| Compound | Space group | Case | Functional | Remark | Surface formation energy [J m-2] |
|---|---|---|---|---|---|
| TbB12 | Fm-3m | (001) surface, 7.4 Å film | PBEsol+SOC | - | 3.97 |
| (010)-oriented CoMgAs surface | Pnma, No. 62 | slab thickness = 9.8 Å | PET-OMat-S (machine-learned potential) | - | 1.02 |
| (101)-oriented PdPt<sub>2</sub>Fe<sub>3</sub> surface | P4/mmm, No. 123 | slab thickness = 10.4 Å | PBEsol | - | 2.39 |
| Ti2Te3 | C2/m | (100) surface, 12.0 Å film | HISS | doubtful: it includes the strain energy of another functional's geometry | 0.02 |
| (110)-oriented InCuPtMg surface | F-43m, No. 216 | slab thickness = 4.5 Å | HSEsol | doubtful: it includes the strain energy of another functional's geometry | 1.12 |
| (110)-oriented Al<sub>2</sub>NiTa surface | P4/mmm, No. 123 | slab thickness = 4.0 Å | LDA | doubtful: it includes the strain energy of another functional's geometry | 2.11 |
| (110)-oriented Pt<sub>3</sub>Rb<sub>2</sub>S<sub>4</sub> surface | Fmmm, No. 69 | slab thickness = 11.0 Å | r2SCAN | - | 0.93 |
| (0001)-oriented hexagonal tripotassium bismuthide surface | P6<sub>3</sub>/mmc, No. 194 | slab thickness = 10.9 Å | MS1 | doubtful: it includes the strain energy of another functional's geometry | 0.18 |
| (001)-oriented Sn<sub>6</sub>Pd<sub>4</sub>La surface | I-42m, No. 121 | slab thickness = 5.0 Å | HSE06 | doubtful: it includes the strain energy of another functional's geometry | 0.76 |
| (101)-oriented ZnAuCa<sub>4</sub> surface | P4/mmm, No. 123 | slab thickness = 10.5 Å | optB88-vdW | doubtful: it includes the strain energy of another functional's geometry | 0.87 |
| Sc3Pd2 | P4/mmm | (101) surface, 12.8 Å film | HSE06 | doubtful: it includes the strain energy of another functional's geometry | 1.47 |
| (100)-oriented Pd<sub>2</sub>UGe<sub>2</sub> surface | I4/mmm, No. 139 | slab thickness = 6.1 Å | r2SCAN | not the ground state; doubtful: it includes the strain energy of another functional's geometry | 1.43 |